r²SCAN predicts that Ca3Co(CN)3 [P63/m] has a computed Eg^dir of 1.57 eV.

HSE06 predicts that CdZrBr6 [P-31c] has a computed Eg^dir of 3.60 eV.

HSE06 predicts that Li2GeTe2 [Pmn21] has a computed Eg^dir of 1.27 eV.

r²SCAN gives Rb2As3 [Fmmm] a computed Eg^dir of 0.65 eV.